## PdSe4Te (P2/m)
v2-sregTM results
density of states within about 0.4 eV of the Fermi level: 0.402 states/eV per atom

## ordered Hf1.5Ti0.5MoPt (I4mm)
r²SCAN results
density of states within about 0.4 eV of the Fermi level: 0.627 states/eV per atom
highest zone-centre vibration of the computed cell: 256.9 cm⁻¹
energy of mixing from Hf2MoPt and Ti2MoPt in the P4/mmm structure: 15.34 meV/atom

## C4Hf3NbTa4 (P1)
HSE06 results
density of states within about 0.4 eV of the Fermi level: 0.346 states/eV per atom
energy of mixing from TaNbC and TaHfC in the C2/m structure: 3.765 meV/atom

## ordered Zn0.75Hg0.25Sn2 (Pm-3m)
PBEsol results
remark: doubtful
density of states within about 0.4 eV of the Fermi level: 0.334 states/eV per atom